DFT results

SnGe5Si2 (R3m, no. 160), neutral point defect Si_Ge (site 4 of 5), 32-atom simulation cell by GFN1-xTB (tight binding) → density of states within about 0.4 eV of the Fermi energy 0.102 states/eV per atom
ZrTiNiSi3 (Amm2), (010) surface, 5.6 Å film by PBEsol → density of states within about 0.2 eV of the Fermi energy 1.040 states/eV per atom
CuPt2Co (Pmmm, no. 47), (110) facet, 6.5 Å slab by revPBE → electron work function 4.91 eV
NiPdCs4Sb4 (C2/m, no. 12), (010) facet, 15.1 Å slab by PBEsol → average nearest-neighbor distance ⟨d_NN⟩ 2.951 Å, slab thickness between the outermost nuclei 13.83 Å, closest atom–atom distance 2.491 Å